RPBE predicts that a single Ag adatom at a B step (with a triangular microfacet) of Ru(0001) has a ΔE(terrace → step foot) of -0.256 eV.
r2SCAN+rVV10 gives a single In adatom at a square-microfacet (A-type) step on the Ag(111) surface a ΔE(terrace → step foot) of -0.579 eV.
RPBE predicts that a single Ti adatom at a close-packed step of Rh(100) has a ΔE(terrace → step foot) of -0.339 eV.
RPBE gives a single Zn adatom at a square-microfacet (A-type) step on the Os(0001) surface a ΔE(terrace → step foot) of -0.868 eV.